H-covered Si(110), reaction Ga(CH3)3(g) + H* → Ga(CH3)2* + CH4(g) (exchange with a surface group; the two bonds swap partners) at a surface Si atom, 1.25 nm² cell by rev-vdW-DF2//r²SCAN+rVV10 (remark: not checked against measurements) => E(TS) − E(adsorbed reactants) 1.21 eV, transition-state energy relative to the separated reactants 0.80 eV, reverse barrier from the adsorbed products 1.76 eV, overall energy barrier including desorption (largest rise from any state to a subsequent one) 1.21 eV
Ge(111):Cl (1 Cl per top Ge), etch step (*Ge)3GeCl + MeOH(g) → (*Ge)3Ge(OCH3) + HCl(g) (MeOH replacing Cl), computational cell spanning 1.25 nm² in the surface plane by HSE06-D3(BJ)//r²SCAN+rVV10 with a ωB97M-V cluster correction (remark: r2SCAN+rVV10 missed its lab check on barriers) => E(TS) − E(adsorbed reactants) 1.20 eV, transition-state energy relative to the separated reactants 1.01 eV, reverse barrier from the adsorbed products 0.74 eV, overall energy barrier (largest increase from any state to a subsequent one, including desorption) 1.20 eV
TiN(111), with a full layer of O in the places of the next N, and H on one O in three, reaction OH* + aniline → NHPh* + H2O, 0.93 nm² cell by rev-vdW-DF2//r²SCAN+rVV10 (remark: r2SCAN+rVV10 missed its lab check on barriers) => ETS − EIS, with the adsorbed state as initial state (IS) 3.34 eV, transition-state energy relative to the separated reactants 2.48 eV
amorphous SiO2 surface bearing 4.1 OH groups per nm², reaction O-H* + HfCp2Me2 → O-Hf(C5H5)2Me* + CH4 (HfCp2Me2 = bis(cyclopentadienyl)dimethylhafnium), cell footprint 1.45 nm² by rev-vdW-DF2//r²SCAN+rVV10 (remark: r2SCAN+rVV10 missed its lab check on barriers; a lower path may exist; one patch of a glass that a learned potential made; the slab has a lower form) => ETS − EIS, with the adsorbed state as initial state (IS) 0.36 eV, transition-state energy relative to the separated reactants -0.72 eV